Ag3Hf3S8 (space group R-3m, no. 166) by r2SCAN -> ΔH_f -1.17 eV/atom
BN (boron nitride) (space group Fmm2, no. 42) by r2SCAN+rVV10 shifted to the HSE06 gap -> direct optical absorption onset E_onset at 1 μm⁻¹ 5.92 eV, calculated E_onset − E_g 1.24 eV, direct optical absorption onset E_onset at 10 μm⁻¹ 5.94 eV, α_dir(589 nm) 0.00 per μm, ideal solar conversion efficiency of a 0.5 micron thick PV cell without phonon-assisted absorption 0.0 %